DFT results

rev-vdW-DF2 predicts that Ir(C2H4)2Cp adsorbed on Ir(211) precovered with 7.7 CO per nm² (1.82 nm² cell) (remark: this method missed its lab check on clean surfaces; it binds differently on the clean surface) has a ΔE_ads relative to the clean surface (positive = weaker adsorption) of 3.20 eV.
RPBE//rev-vdW-DF2 predicts that CH3OH on Ru(10-15) with 1.2 chd nm⁻² preadsorbed (1.69 nm² cell, chd: 1,3-cyclohexadiene) (remark: the same calculation in rev-vdW-DF2 missed its lab check on clean surfaces; the clean surface's cell may differ in width) has a ΔE_ads relative to the clean surface (positive = weaker adsorption) of 0.27 eV.